DFT results

Q: What does PET-MAD-S 1.6 (machine-learned potential) give for a neutral Nb-on-Ta antisite in TaNb2N3 (P-6m2) (24-atom cell, from the pure elements)?
A: The defect formation energy is -0.05 eV.

Q: What does PBEsol give for the neutral point defect Sc<sub>Al</sub> in ordered Sc<sub>0.75</sub>Al<sub>0.25</sub>N (No. 47) (+0.75% biaxial strain in the (100) plane (cubic {110}), 32-atom supercell)?
A: The mean outward NN displacement Δr around the defect is 0.058 Å and the maximum displacement of a host atom from its unrelaxed position is 0.072 Å.

Task: estimate the r2SCAN result for a (11-20)-oriented GeSi<sub>5</sub> surface (No. 156) (7.8-Å-thick slab passivated with hydrogen) (remark: doubtful: it includes the strain energy of another functional's geometry).
Answer: surface formation energy with respect to the bulk and H<sub>2</sub> molecules 0.162 J/m²

Task: estimate the HSE03 result for the (11-20) surface of In3PAsSb (P3m1) (6.5 Å film).
Answer: calculated lowest direct bandgap 0.964 eV

Q: What does WC give for InScN2 (Pmmn)?
A: The hole effective mass (harmonic mean over directions) is 0.563 m₀.

Measurements on TaC (phase not stated) find a mean surface energy of 1.29 J/m² (1373 K).
Q: What does MACE-MPA-0 (machine-learned potential) give for a (11-20)-oriented WC-type tantalum monocarbide surface (slab thickness = 7.6 Å)?
A: The γ<sub>surf</sub> is 2.32 J/m².

Q: What does PBEsol give for the neutral point defect N<sub>i</sub> in HfSi<sub>5</sub>N<sub>8</sub> (No. 82) (28-atom host supercell, chemical potentials taken from the elemental phases)?
A: The defect formation energy is 2.45 eV.

Q: What does PBE give for Al<sub>2</sub>Cd (No. 139)?
A: The ΔH<sub>f</sub> is 0.11 eV atom⁻¹.

Q: What does optB88-vdW give for a (1 1 0)-oriented CsCl-type iron rhodium surface (slab thickness = 17.0 Å) (remark: doubtful: it includes the strain energy of another functional's geometry)?
A: The γ<sub>surf</sub> is 2.20 J/m².

Task: estimate the PBEsol result for a sheet of HfZr<sub>3</sub>Se<sub>4</sub>Te<sub>3</sub>S (remark: doubtful: the cell and its end members may not have kept one structure).
Answer: E<sub>mix</sub> (reference: Hf<sub>4</sub>Se<sub>4</sub>Te<sub>3</sub>S and Zr<sub>4</sub>Se<sub>4</sub>Te<sub>3</sub>S sheets of the same type) -0.799 meV/atom

Task: estimate the PBE result for the point defect Al<sub>Ga</sub> (4-fold site) in InGaO<sub>3</sub> (No. 1) (1 of 6 replaced).
Answer: unit cell dimension a 3.212 Å, cell parameter along the b axis 6.454 Å, unit-cell parameter c 6.431 Å, average nearest-neighbor distance at the 4-coordinate dopant site 1.834 Å and relative change in mean atomic volume -0.976 %

Q: What does MACE-MPA-0 (machine-learned potential) give for TaNb<sub>2</sub>Ru<sub>9</sub> (No. 164)?
A: The volume is 15.1 A^3/atom.

Task: estimate the r2SCAN result for the point defect Ag<sub>Pt</sub> in pyrite-type platinum dibismuthide (12.5% Ag doping).
Answer: unit cell dimension a 6.801 Å, average nearest-neighbor distance at the 6-coordinate dopant site 2.887 Å and relative change in mean atomic volume 1.366 %

Task: estimate the LDA result for a sheet of BiSbTe<sub>2</sub>Se (No. 160) (layer count 2) (remark: doubtful).
Answer: EA 5.18 eV

Q: What does optB88-vdW give for a sheet of 1T-titanium(IV) selenide (layer count 2)?
A: The workfunction is 5.64 eV.

Q: What does r2SCAN+D3(BJ) give for ordered In<sub>0.5</sub>Ga<sub>0.5</sub>N (No. 12) (remark: doubtful)?
A: The hole effective mass (harmonic mean over directions) is 0.603 m₀.

Task: estimate the PBE result for a (0 1 0)-oriented PtNiGe<sub>2</sub> surface (No. 31) (slab thickness = 16.7 Å).
Answer: γ<sub>surf</sub> 1.48 J/m²

Q: What does rSCAN give for a neutral P vacancy in LaNi2P2 (I4/mmm) (25-atom cell)?
A: The density of states N(E) averaged over approximately E<sub>F</sub> ± 0.4 eV is 0.495 states/eV per atom.

Task: estimate the LDA result for N substituting for O (site 3 of 3) in GeSi2O6 (C2) (16.7% N).
Answer: total magnetic moment per cell 1 Bohr magnetons and largest local spin magnetic moment μ<sub>spin</sub> 0.548 Bohr magnetons

Q: What does LDA give for the neutral point defect Va<sub>Si</sub> (next to 2 Co, 2 Ni and 6 Si) in CoNi<sub>3</sub>Si<sub>8</sub> (No. 65) (24 atoms/cell)?
A: The density of states N(E) averaged over approximately E<sub>F</sub> ± 0.4 eV is 0.270 states/eV per atom.

Q: What does PBE give for the neutral point defect Va<sub>As</sub> (site 2 of 6) in ordered Ga<sub>0.5</sub>Al<sub>0.5</sub>As (No. 156) (48 atoms/cell) (remark: doubtful: the moment doesn't fit the electron count, so bands are partly filled on this k-mesh)?
A: The calculated HOMO-LUMO gap is 0.000 eV.

Q: What does PBE give for C54 titanium disilicide (No. 70)?
A: The density of states N(E) averaged over approximately E<sub>F</sub> ± 0.2 eV is 0.369 states/eV per atom.

Task: estimate the PBEsol result for ordered Mg<sub>0.75</sub>Zn<sub>0.25</sub>O (No. 65).
Answer: volume 9.4 A^3/atom

Task: estimate the PBE result for a neutral Sc vacancy in a sheet of ScGaS3 (35-atom cell) (remark: doubtful).
Answer: workfunction 6.94 eV

Task: estimate the r2SCAN result for a neutral Ge vacancy (site 6 of 8) in SiGe2 (P3m1) (36-atom cell).
Answer: mean outward NN displacement Δr around the defect -0.351 Å and maximum displacement of a host atom from its unrelaxed position 0.399 Å

Task: estimate the PW91 result for a (1 1 0)-oriented B2 MnRh surface (slab thickness = 16.9 Å).
Answer: workfunction 4.26 eV

Task: estimate the LDA (VWN) result for a (1 1 1)-oriented α′-Ag<sub>3</sub>In surface (slab thickness = 9.8 Å).
Answer: calculated electronic band gap 0.00 eV

Q: What does PBEsol give for the point defect Cd<sub>Ga</sub> (site 1 of 2) in InGa<sub>2</sub>AlO<sub>6</sub> (No. 8) (1 of 6 replaced)?
A: The substitution energy E<sub>sub</sub> is 4.38 eV.

Task: estimate the MACE-MPA-0 (machine-learned potential) result for InScGaAlO<sub>6</sub> (No. 8).
Answer: ΔH<sub>f</sub> -2.64 eV atom⁻¹

Q: What does LDA give for a sheet of InGaSe2 (R3m) (1 layer)?
A: The ΔH<sub>f</sub> is -0.47 eV atom⁻¹.

Q: What does HSE06 give for a (100) film of hafnium monosilicide (t ≈ 14 Å, outermost Hf atoms replaced with Zr)?
A: The calculated electronic band gap is 0.00 eV.

Task: estimate the PET-OMAD-S (machine-learned potential) result for the (10-10) surface of w-BN (P63mc) (4.4 Å film).
Answer: γ<sub>surf</sub> 0.19 J/m²